DFT results

crystal; method; remark; energy per atom to add monolayer 1 from the unstrained bulk metal (negative if it wets) [eV]; energy per atom to add monolayer 2 from the unstrained bulk metal [eV]; energy per atom to add monolayer 3 from the unstrained bulk metal [eV]; change in surface energy from the first monolayer, against the bulk metal [J/m²]; binding energy per atom of the first monolayer against free atoms (positive if bound) [eV]
pseudomorphic Co on clean Ta-terminated θ-TaN(0001); rev-vdW-DF2; the same calculation in r2SCAN+rVV10 missed its lab check on wetting; -0.09; 0.55; 0.44; -0.19; 5.26
coherent epitaxial Fe layer on clean ZrN(100); RPBE; the same calculation in r2SCAN+rVV10 missed its lab check on wetting; 1.36; -0.51; 0.24; 2.08; 2.91